Simulation summary

compound  symmetry  system  method  harmonic average of the effective mass of holes over crystal directions [m_0]
GaAl2PAs2  I-4m2  -  PBEsol+SOC  0.225
ordered MgTe$_{0.5}$Se$_{0.5}$  P4/nmm  superlattice period 2 + 2  r2SCAN meta-GGA  0.518